HSE06 gives Li$_2$CsP in R$\bar{3}$m a calculated band gap of 1.26 eV. LDA predicts that GaCu$_2$Ti in F$\bar{4}$3m has a D(E) averaged from about 0.2 eV below to about 0.2 eV above E$_F$ of 0.520 states/eV per atom and a mean Fermi speed of 3.748 10⁵ m/s.